Computed values

Calculations on the reaction Si-O + HCl → Si-Cl + H-O of one molecule with one Si-O bond in normal-density amorphous SiO2 generated by bond switching (TS for attack on Si with 4 O ligands, at one bond of length 1.64 Å selected for a low transition state, leaving O attached to 2 Si at 113° relative to the bond) with r²SCAN+rVV10 (remark: the glass is a bond-switching model) yield a q_Bader(attacked Si) of 3.22 e, a net Bader charge on the departing O of -1.56 e, a q_Bader(Cl of the molecule) of -0.69 e and a net Bader charge on the transferring H of 0.63 e.
With r²SCAN+rVV10, we obtain for the reaction Si-Si + NH3 → Si-NH2 + H-Si of one molecule with one Si-Si bond in silicon-rich hydrogenated amorphous silicon nitride (SiN:H) with 13% H (modelled as Si52N56H16) (at one 2.36 Å bond picked as typical, with the attacked Si bonded to 1 H, 2 N and 1 Si, and the leaving Si to 3 N and 1 Si at angles of 104°, 107° and 116° to the bond, at the transition state) (remark: the glass is a bond-switching model) a q_Bader(attacked Si) of 3.02 e, a net Bader charge on the departing Si of 2.00 e, a q_Bader(N of the molecule) of -1.60 e and a net Bader charge on the transferring H of 0.26 e.
Calculations on the reaction Si-CH3 + H2S → Si-SH + CH4 of one molecule with one Si-CH3 bond in organosilicate glass (SiCOH) with one methyl group to three Si (modelled as Si30C10O55H30) (at one 1.84 Å bond picked as typical, with the attacked Si bonded to 3 O and 1 C, and the leaving C to 3 H and 1 Si at angles of 110°, 111° and 111° to the bond, at the transition state) with r²SCAN+rVV10 (remark: the glass is a bond-switching model; the saddle has a second imaginary mode) yield a q_Bader(attacked Si) of 3.12 e, a net Bader charge on the departing C of -0.48 e, a q_Bader(S of the molecule) of -0.45 e and a net Bader charge on the transferring H of 0.07 e.
With r²SCAN+rVV10, we obtain for the reaction Si-O + NH3 → Si-NH2 + H-O of one molecule with one Si-O bond in amorphous ZrSiO4 (at one 1.64 Å bond picked as typical, with the attacked Si bonded to 4 O, and the leaving O to 1 Si and 2 Zr at angles of 113° and 132° to the bond, in the product) (remark: a learned potential made the glass; other bonds change too) a q_Bader(attacked Si) of 3.21 e, a net Bader charge on the departing O of -1.31 e, a q_Bader(N of the molecule) of -1.55 e and a net Bader charge on the transferring H of 0.62 e.
Calculations on the reaction Si-O + CH3OH → Si-OCH3 + H-O of one molecule with one Si-O bond in amorphous SiOCN with 11% H (modelled as Si40O40N18C10H14) (at one 1.63 Å bond picked for a low transition state, with the attacked Si bonded to 4 O, and the leaving O to 2 Si at an angle of 156° to the bond, with the molecule beside it, before it reacts) with r²SCAN+rVV10 (remark: the glass is a bond-switching model) yield a q_Bader(attacked Si) of 3.26 e, a net Bader charge on the departing O of -1.63 e, a q_Bader(O of the molecule) of -1.18 e and a net Bader charge on the transferring H of 0.62 e.
Calculations on the reaction Si-C + H2 → Si-H + H-C of one molecule with one Si-C bond in amorphous hydrogenated silicon carbonitride (a-SiCN:H) containing 21 at.% hydrogen (Si46N32C26H28 model) (at one 1.96 Å bond picked as typical, with the attacked Si bonded to 3 N and 1 C, and the leaving C to 4 Si at angles of 111°, 122° and 127° to the bond, at the transition state) with r²SCAN+rVV10 (remark: the glass is a bond-switching model; other bonds change too) yield a q_Bader(attacked Si) of 2.94 e, a net Bader charge on the departing C of -2.37 e, a q_Bader(attacking H of the molecule) of -0.51 e and a net Bader charge on the transferring H of 0.13 e.